Calculated properties

AgNiSe2 (P63/mmc) / r2SCAN / ρ × λ (worst axis): 565 ×10⁻¹⁶ Ω m²
tetragonal Ti<sub>2</sub>RhSi<sub>2</sub> (P4/mbm) / r2SCAN / Ti 3d orbital occupancy per atom: 3.0 / centroid of the occupied Ti 3d PDOS (E<sub>F</sub> = 0): -1.98 eV / Rh 4d orbital occupancy per atom: 8.3 / centroid of the occupied Rh 4d PDOS (E<sub>F</sub> = 0): -3.31 eV / Si 3p orbital occupancy per atom: 3.0 / centroid of the occupied Si 3p PDOS (E<sub>F</sub> = 0): -3.92 eV
monoclinic La<sub>4</sub>RuGe (C2/c) / r2SCAN / bulk modulus: 36 GPa
YTiO3Br (C2/m) / HSE06 / calculated E<sub>g</sub> (direct): 4.35 eV / calculated E<sub>g</sub>^SOC: 4.20 eV / calculated smallest same-k valence-to-conduction gap with SOC: 4.20 eV
tetragonal MgAs<sub>2</sub> (I4<sub>1</sub>22) / r2SCAN / bulk modulus: 42 GPa
monoclinic YUPu<sub>2</sub>N<sub>4</sub> (P2/m) / r2SCAN / abs(m<sub>spin</sub>) on U (SOC): 0.31 Bohr magnetons / total spin magnetization with SOC: 9.94 μB per formula unit
monoclinic LiFeMoO<sub>4</sub>Cl (P2<sub>1</sub>/m) / r²SCAN+U / Fe 3d orbital occupancy per atom: 6.1 / occupied Fe 3d band center relative to the valence band maximum: -3.37 eV / Mo 4d orbital occupancy per atom: 3.4 / occupied Mo 4d band center relative to the valence band maximum: -5.50 eV / O 2p orbital occupancy per atom: 4.9 / occupied O 2p band center relative to the valence band maximum: -3.96 eV
Y2CoPt (Pmc21) / r2SCAN / magnetization M: 0.00 μB/atom